formula & space group & theory & result \\
\hline
Cd3ZnS4 & I-42m, No. 121 & HSE & theoretical smallest direct band-gap energy E_g,dir 2.36 eV \\
KY(TeO3)2 & Pnma, No. 62 & HSE & theoretical smallest direct band-gap energy E_g,dir 4.23 eV; theoretical band gap including spin-orbit coupling 4.23 eV \\